DFT results

## alpha-quartz SiO₂ (P3₂21, #154), Sn(Si)-V(O), charge +1, spin 1/2, about C1 symmetry, nucleus: O with 1 Si at 1.60 Å and 1 Sn at 1.94 Å, 1.94 Å from the atom with the most spin
DD-PBE0 on HSE06 geometries results
remark: this charge is never the stable one
isotropic ¹⁷O HFCC: -76.3 MHz
anisotropic part b of the ¹⁷O hyperfine interaction (A∥ = a_iso + 2b): -11.8 MHz
nuclear quadrupole coupling constant of ¹⁷O: -6.03 MHz
atomic spin population (Voronoi partitioning): 0.072 electrons

## monoclinic HfO₂, C(O)-Hᵢ, charge 0, spin 1/2, on the O site with 3 Hf at a mean 2.08 Å, about C1 symmetry, nucleus: O with 4 Hf at 2.16 to 2.28 Å, 2.88 Å from the atom with the most spin
r2SCAN on HSE06 geometries results
remark: this charge is never the stable one; in a test radical the isotropic part was over 25% off the all-electron value
isotropic ¹⁷O HFCC: -12.0 MHz
anisotropic part b of the ¹⁷O hyperfine interaction (A∥ = a_iso + 2b): -3.71 MHz